Task: estimate the DFT-r2SCAN result for ordered Mg0.75Hg0.25O (Pmn21).
Answer: V/N 13.1 Å³ per atom

Q: What does DFT (LDA) give for InSb2Te (P-3m1)?
A: The V/N is 31.7 Å³ per atom.